* α-cristobalite SiO₂(101) surface with a single-silanol density of 4.9 nm⁻², reaction O-H* + SiMe2(NMe2)2 → O-SiMe2(NMe2)* + HNMe2 (first ligand exchange), surface supercell of 1.63 nm²: HSE06-D3(BJ)//r2SCAN+rVV10 (remark: not checked against measurements; includes a rearrangement after desorption; the by-product is still bonded) desorption energy of the gaseous product -0.64 eV